Calculated properties

With LDA, we obtain for InSbS$_{3}$ [C2/m] (+0.5% (100) biaxial strain) a volume of 23.4 Å3/atom. Calculations on Ru$_{2}$RhTa [I$\bar{4}$m2] (lattice parameters set to TaRhCu$_{2}$ values) with PBEsol yield a bulk resistivity at room temperature of 12.5 micro-ohm cm. With G0W0+BSE, we obtain for H$_{2}$HgF$_{4}$ [C2/m] (under 1.5 GPa pressure) a binding energy of the first direct exciton of 1.778 eV and a real part of the complex refractive index at 589 nm with excitonic effects of 1.518. Calculations on Pb$_{4}$ZnSe$_{2}$Te$_{3}$ [I$\bar{4}$m2] with r2SCAN yield a harmonic mean of the directional hole effective masses of 0.569 m_0. With MVS, we obtain for alpha-Sn [Fd$\bar{3}$m] (+1.5% (001) biaxial strain) a computed band gap E$_{g}$ of 0.74 eV. In experiments on unstrained Sn (α (gray tin), Fd-3m), the band gap is 0.0 eV (zero-gap). With r2SCAN, we obtain for OsBa$_{2}$O$_{6}$ [P$\bar{3}$m1] (remark: doubtful: two programs disagree under PBEsol) an average ε$_{∞}$ of 5.415 and a polarization-averaged long-wavelength refractive index of 2.327. Calculations on MgBaOPo [P6$_{3}$mc] with r2SCAN (remark: without LO-TO splitting) yield a highest Γ-point phonon frequency of 632 cm^-1. With PET-OMat-S (machine-learned potential), we obtain for Sc2S [P4/nmm] (+1.5% biaxial strain in the (100) plane) a total energy per atom referenced to zero strain of 2.775 meV atom⁻¹ and a half-trace of the in-plane stress tensor (compression negative) of 1.448 GPa.